Calculated properties

fluorine-on-oxygen substitutional defect in InGaZnO₄ (amorphous), O position, pre-defect bond distances (Å): 1.97 (Zn), 2.01 (Ga), 2.11 (In), 2.54 (In) by HISS (remark: a learned potential made the glass; not checked against measurements; one site in one model) → ΔE for filling V_O with ½F₂ (q = 0 → +1, EF = E_CBM, negative if favorable) -4.63 eV, ΔE for filling V_O with ½F₂ (q = +2 → +1, EF = E_CBM, negative if favorable) -5.66 eV